When the reaction [C4H10O2Si]H* + HfCl4 → [C4H10O2Si]HfCl3* + HCl at a full inhibitor layer of butyltrihydroxysilane (bound by Si(nBu)(OH)3 + H* → SiC4H11O2* + H2O; 2.8 per nm²), less one molecule per cell, on a-SiO2 (4.1 OH/nm²) (at a gas pressure of 10 Pa, in a 1.45 nm² simulation cell) is calculated with transition-state theory on optB88-vdW//r2SCAN+rVV10 (remark: not checked against measurements; one patch of a glass that a learned potential made; the slab has a lower form; with estimated vibrations), the log10 of the site-normalised net rate (s⁻¹) at 150 °C, parallel reactions not considered is 4.1, the log10 of the site-normalised net rate (s⁻¹) at 250 °C, parallel reactions not considered is 4.1 and the log10 of the site-normalised net rate (s⁻¹) at 350 °C, parallel reactions not considered is 4.1.

We ran transition-state theory on rev-vdW-DF2//r2SCAN+rVV10 on the reaction MoCl4* + H2 → MoHCl3* + HCl on amorphous Si3N4 at coverages of 4.3 NH2/nm² and 4.3 NH/nm² after conversion of one N-H* site to N-MoCl4* by MoCl5 with release of HCl (at a gas pressure of 10 Pa, in a 1.16 nm² simulation cell) (remark: not checked against measurements; its edge-sharing tetrahedra may be unusually reactive; one patch of a glass that a learned potential made; the adsorbed by-product has given its proton to another atom; the precursor's own reaction is doubtful; the slab has a lower form) and found that its log10 of the site-normalised net rate (s⁻¹) at 150 °C, parallel reactions not considered is -9.6, its log10 of the site-normalised net rate (s⁻¹) at 250 °C, parallel reactions not considered is -7.4, its log10 of the site-normalised net rate (s⁻¹) at 350 °C, parallel reactions not considered is -5.9 and its log10 of the site-normalised net rate (s⁻¹) at 450 °C, parallel reactions not considered is -4.8.